First-principles data

Crystal & Space group & System & Functional & Remark & Result \\
\hline
Mg2SeTe & P4/mmm & - & GGA-PBEsol & doubtful & orientationally averaged effective hole mass (harmonic average) 0.314 m_0 \\
LaPtSn & P-6m2 & - & r²SCAN & without LO-TO splitting & highest phonon wavenumber at q = 0 (without LO–TO splitting) 172 1/cm \\
AuHfIn & F-43m & +1% equibiaxial strain in (001) & PBE0 & - & calculated Eg^dir 1.734 eV \\
LuN2OTa & Pmc2_1 & - & HISS+SOC & - & calculated band gap Eg 3.05 eV \\
Mg4S5Zn & R3m & - & r²SCAN & - & mass density 2.433 g/cm^3; average nearest-neighbor distance ⟨dNN⟩ 2.413 angstrom; lattice parameter along the a axis 3.962 angstrom; unit-cell edge length c 48.64 angstrom; ⟨dNN⟩ (S site, 4-fold coordination) 2.428 angstrom \\
AlInSb2 & R3m & - & HSE & - & mass density 4.980 g/cm^3; average nearest-neighbor distance ⟨dNN⟩ 2.722 angstrom; lattice parameter along the a axis 4.495 angstrom; unit-cell edge length c 44.06 angstrom; ⟨dNN⟩ (Sb site, 4-fold coordination) 2.754 angstrom \\
Al5As2Sb3 & R3m & with the lattice vectors of Ga5As2Sb3 & HSE12s & - & calculated Eg^dir 1.148 eV \\
Sb3SiZr2 & P-4m2 & - & MS2 & - & formation enthalpy -0.64 eV atom⁻¹ \\
AgBeNaSe4Si & I-4 & -0.8% strain applied along the [110] axis & RS-DDH & - & calculated band gap Eg 2.79 eV \\
AlAsHRb & P3m1 & - & PET-OMat-S (machine-learned potential) & without LO-TO splitting & highest phonon wavenumber at q = 0 (without LO–TO splitting) 1580 1/cm \\
CaO8P2Si & C2/m & - & TPSSh & - & calculated band gap Eg 6.95 eV \\
FePd5V2 & I4/mmm & with the lattice vectors of Co2FePd5 & BEEF-vdW & - & net magnetic moment μ 0.47 Bohr magnetons per atom \\
Cs2GeTe4Zn & I-42m & - & GGA-PBEsol & without LO-TO splitting & highest phonon wavenumber at q = 0 (without LO–TO splitting) 228 1/cm \\
AuPtSi2Sr & I-4m2 & - & r²SCAN & - & mass density 9.312 g/cm^3; average nearest-neighbor distance ⟨dNN⟩ 2.660 angstrom; lattice parameter along the a axis 4.377 angstrom; unit-cell edge length c 9.976 angstrom; ⟨dNN⟩ (Pt site, 4-fold coordination) 2.526 angstrom \\
Cu2Se3SnTeZn & Cm & - & GGA-PBEsol & without LO-TO splitting & highest phonon wavenumber at q = 0 (without LO–TO splitting) 216 1/cm \\
PdSi3Sr & I4mm & - & HSE & - & lowest optical-branch frequency at the BZ center (negative for an imaginary mode) 128.2 1/cm \\